Calculated properties

diamond cubic Si [Fd-3m], Ga on Si's site next to Ga on Si's site, charge -1, spin 1/2, about D3d symmetry, nucleus: Si with 4 Si at 2.35 to 2.36 Å, 7.61 Å from the atom with the most spin, mean of 6 alike | HSE06 (remark: the isotropic part lacks core polarization) | ²⁹Si principal hyperfine coupling constant (smallest in magnitude): -1.59 MHz | intermediate-magnitude principal value of the ²⁹Si hyperfine tensor: -1.66 MHz | ²⁹Si HF tensor principal value Aii (largest in magnitude): -4.30 MHz